DFT results

When H diffusion along the Σ11 (332)[1-10] symmetric tilt grain boundary in bcc Mo is calculated with PBEsol (remark: the same calculation in r2SCAN missed its lab check), the energy of H in the substitutional position above its ground-state configuration there is 1.70 eV and the E(H_i) − E(most stable H state there) is 0.00 eV.